Computed values

Compound & Space group & System & Functional & Remark & Result \\
\hline
SnGe$_{2}$Se$_{6}$ & C2/m, no. 12 & in the unit cell of SnPt$_{2}$Se$_{6}$ & optB88-vdW & - & calculated band gap 0.00 eV \\
SnGa$_{3}$AlSb$_{2}$Te & Cm, no. 8 & - & DFT-PBEsol & - & formation energy -0.11 eV per atom \\
CdGaCsBr$_{6}$ & P312, no. 149 & in the unit cell of CsScCdBr$_{6}$ & DFT-PBEsol & without LO-TO splitting & highest zone-center phonon frequency 195 cm⁻¹ \\
ordered Mg$_{0.25}$Cd$_{0.75}$Se$_{0.25}$Te$_{0.5}$S$_{0.25}$ & Pm, no. 6 & - & DFT-HSE06 & - & volume 30.6 Å³ per atom \\
ordered Mg$_{0.25}$Cd$_{0.75}$Se & P-43m, no. 215 & - & DFT-HSE06 & doubtful: it includes the strain energy of another functional's geometry & energy of mixing from MgSe and CdSe in the F-43m structure 0.715 meV/atom \\
SeAt & P-1, no. 2 & - & BEEF-vdW & - & lowest optical phonon at the zone centre (negative if imaginary) 38.75 cm⁻¹ \\
ordered Mg$_{0.2}$Cd$_{0.2}$Zn$_{0.6}$S & R3m, no. 160 & +1% uniaxial deformation along [1-100] & MACE-MPA-0 (machine-learned potential) & - & energy relative to the unstrained cell 0.461 meV/atom; uniaxial stress, positive in tension 0.677 GPa \\
fluorite-type Al$_{2}$Pt & - & +2.4% uniaxial deformation along [111] & SevenNet-l3i5 (machine-learned potential) & without LO-TO splitting & highest zone-center phonon frequency 239 cm⁻¹ \\
Ca3Sn2PbS6 & C2/m & - & evGW0@r2SCAN & doubtful: the gap is so narrow that the bands may be crossed or inverted & calculated smallest direct gap 0.139 eV \\
AlScPAs & R3m, no. 160 & -0.5% (11-20) biaxial strain & B1WC & - & calculated smallest direct gap 2.324 eV \\
RbFr$_{2}$H$_{3}$ & I4/mmm, no. 139 & - & DFT-PBEsol & - & static dielectric constant 11.6 \\
ordered Al$_{0.5}$Ga$_{0.5}$PTe$_{3}$Se & P1, no. 1 & - & DFT-r2SCAN & - & mean electron effective mass 0.51 electron masses \\